{"formula": "gas-phase reaction Ge(OAc)2 → Ge(OAc) + OAc", "xc": "a collision-limit estimate on PBE0-D3(BJ)", "remark": "not checked against measurements", "log10 of the upper-bound first-order rate constant (s⁻¹) in the high-pressure limit at 200 °C": -22.7, "log10 of the upper-bound first-order rate constant (s⁻¹) in the high-pressure limit at 300 °C": -15.3, "log10 of the upper-bound first-order rate constant (s⁻¹) in the high-pressure limit at 400 °C": -10.1}
{"formula": "the gas-phase reaction SeCl(NMe2) → SeCl + NMe2", "xc": "a collision-limit estimate on PBE0-D3(BJ)", "remark": "not checked against measurements", "log10 of the upper-bound first-order rate constant (s⁻¹) in the high-pressure limit at 200 °C": -6.1, "log10 of the upper-bound first-order rate constant (s⁻¹) in the high-pressure limit at 300 °C": -1.9, "log10 of the upper-bound first-order rate constant (s⁻¹) in the high-pressure limit at 400 °C": 1.1}
{"formula": "the gas-phase reaction SiH3F → SiH3 + F", "xc": "a collision-limit estimate on CCSD(T)//PBE0-D3(BJ)", "remark": "not checked against measurements", "log10 of the upper-bound first-order rate constant (s⁻¹) in the high-pressure limit at 200 °C": -51.8, "log10 of the upper-bound first-order rate constant (s⁻¹) in the high-pressure limit at 300 °C": -39.8, "log10 of the upper-bound first-order rate constant (s⁻¹) in the high-pressure limit at 400 °C": -31.3}
{"formula": "gas-phase reaction SiHMe(OEt)2 → SiMe(OEt)2 + H", "xc": "a collision-limit estimate on ωB97M-V//PBE0-D3(BJ)", "remark": "not checked against measurements", "log10 of the upper-bound first-order rate constant (s⁻¹) in the high-pressure limit at 200 °C": -27.8, "log10 of the upper-bound first-order rate constant (s⁻¹) in the high-pressure limit at 300 °C": -20.0, "log10 of the upper-bound first-order rate constant (s⁻¹) in the high-pressure limit at 400 °C": -14.5}
{"formula": "gas-phase reaction SiMe3I → SiMe2I + Me", "xc": "a collision-limit estimate on ωB97M-V//PBE0-D3(BJ)", "remark": "not checked against measurements", "log10 of the upper-bound first-order rate constant (s⁻¹) in the high-pressure limit at 200 °C": -23.8, "log10 of the upper-bound first-order rate constant (s⁻¹) in the high-pressure limit at 300 °C": -16.4, "log10 of the upper-bound first-order rate constant (s⁻¹) in the high-pressure limit at 400 °C": -11.1}
{"formula": "gas-phase reaction CoCp(C4H6) → CoCp + butadiene", "case": "C4H6: butadiene", "xc": "a collision-limit estimate on ωB97M(2)//PBE0-D3(BJ)", "remark": "not checked against measurements; far from the other functionals", "log10 of the upper-bound first-order rate constant (s⁻¹) in the high-pressure limit at 200 °C": -25.6, "log10 of the upper-bound first-order rate constant (s⁻¹) in the high-pressure limit at 300 °C": -17.6, "log10 of the upper-bound first-order rate constant (s⁻¹) in the high-pressure limit at 400 °C": -12.0}
{"formula": "gas-phase reaction Ca(dmap)2 → Ca(dmap) + dmap", "case": "dmap: 1-dimethylamino-2-propoxo", "xc": "a collision-limit estimate on CCSD(T)//PBE0-D3(BJ)", "remark": "not checked against measurements", "log10 of the upper-bound first-order rate constant (s⁻¹) in the high-pressure limit at 200 °C": -32.5, "log10 of the upper-bound first-order rate constant (s⁻¹) in the high-pressure limit at 300 °C": -23.2, "log10 of the upper-bound first-order rate constant (s⁻¹) in the high-pressure limit at 400 °C": -16.7}
{"formula": "gas-phase reaction Hf(iBu)Cl3 → HfCl3 + iBu", "xc": "a collision-limit estimate on ωB97M-V//PBE0-D3(BJ)", "remark": "not checked against measurements", "log10 of the upper-bound first-order rate constant (s⁻¹) in the high-pressure limit at 200 °C": -14.5, "log10 of the upper-bound first-order rate constant (s⁻¹) in the high-pressure limit at 300 °C": -8.5, "log10 of the upper-bound first-order rate constant (s⁻¹) in the high-pressure limit at 400 °C": -4.3}
{"formula": "the gas-phase reaction BiH2(OiPr) → BiH2 + OiPr", "xc": "a collision-limit estimate on CCSD(T)//PBE0-D3(BJ)", "remark": "not checked against measurements", "log10 of the upper-bound first-order rate constant (s⁻¹) in the high-pressure limit at 200 °C": -8.2, "log10 of the upper-bound first-order rate constant (s⁻¹) in the high-pressure limit at 300 °C": -3.6, "log10 of the upper-bound first-order rate constant (s⁻¹) in the high-pressure limit at 400 °C": -0.3}
{"formula": "gas-phase reaction Ge(triaz)2 → Ge(triaz) + triaz", "case": "triaz: 1,3-diisopropyltriazenido", "xc": "a collision-limit estimate on r2SCAN-D4//PBE0-D3(BJ)", "remark": "not checked against measurements", "log10 of the upper-bound first-order rate constant (s⁻¹) in the high-pressure limit at 200 °C": -6.0, "log10 of the upper-bound first-order rate constant (s⁻¹) in the high-pressure limit at 300 °C": -1.1, "log10 of the upper-bound first-order rate constant (s⁻¹) in the high-pressure limit at 400 °C": 2.3}
{"formula": "gas-phase reaction InCl2(acac) → InCl2 + acac", "case": "acac: acetylacetonato", "xc": "a collision-limit estimate on ωB97M-V//PBE0-D3(BJ)", "remark": "not checked against measurements", "log10 of the upper-bound first-order rate constant (s⁻¹) in the high-pressure limit at 200 °C": -19.5, "log10 of the upper-bound first-order rate constant (s⁻¹) in the high-pressure limit at 300 °C": -12.5, "log10 of the upper-bound first-order rate constant (s⁻¹) in the high-pressure limit at 400 °C": -7.5}
{"formula": "gas-phase reaction ReI5 → ReI4 + I", "xc": "a collision-limit estimate on ωB97M(2)//PBE0-D3(BJ)", "remark": "not checked against measurements; a ground state's spin is unsure", "log10 of the upper-bound first-order rate constant (s⁻¹) in the high-pressure limit at 200 °C": 1.2, "log10 of the upper-bound first-order rate constant (s⁻¹) in the high-pressure limit at 300 °C": 4.0, "log10 of the upper-bound first-order rate constant (s⁻¹) in the high-pressure limit at 400 °C": 5.9}
{"formula": "gas-phase reaction [WBr5]2 → 2 WBr5", "xc": "a collision-limit estimate on PBE0-D3(BJ)", "remark": "not checked against measurements; a ground state's spin is unsure; spin-orbit coupling is treated only roughly; at the collision or kT/h limit", "log10 of the upper-bound first-order rate constant (s⁻¹) in the high-pressure limit at 300 °C": 13.1}
{"formula": "gas-phase reaction Mn(thd)2 → Mn(thd) + thd", "case": "thd: 2,2,6,6-tetramethyl-3,5-heptanedionato", "xc": "a collision-limit estimate on r2SCAN-D4//PBE0-D3(BJ)", "remark": "not checked against measurements", "log10 of the upper-bound first-order rate constant (s⁻¹) in the high-pressure limit at 200 °C": -26.5, "log10 of the upper-bound first-order rate constant (s⁻¹) in the high-pressure limit at 300 °C": -18.1, "log10 of the upper-bound first-order rate constant (s⁻¹) in the high-pressure limit at 400 °C": -12.1}
{"formula": "gas-phase reaction La(vinyl)Cl2 → LaCl2 + vinyl", "xc": "a collision-limit estimate on ωB97M(2)//PBE0-D3(BJ)", "remark": "not checked against measurements", "log10 of the upper-bound first-order rate constant (s⁻¹) in the high-pressure limit at 200 °C": -18.9, "log10 of the upper-bound first-order rate constant (s⁻¹) in the high-pressure limit at 300 °C": -12.3, "log10 of the upper-bound first-order rate constant (s⁻¹) in the high-pressure limit at 400 °C": -7.7}
{"formula": "the gas-phase reaction SiF3(NEt2) → SiF2(NEt2) + F", "xc": "a collision-limit estimate on PBE0-D3(BJ)", "remark": "not checked against measurements", "log10 of the upper-bound first-order rate constant (s⁻¹) in the high-pressure limit at 200 °C": -54.3, "log10 of the upper-bound first-order rate constant (s⁻¹) in the high-pressure limit at 300 °C": -41.8, "log10 of the upper-bound first-order rate constant (s⁻¹) in the high-pressure limit at 400 °C": -33.0}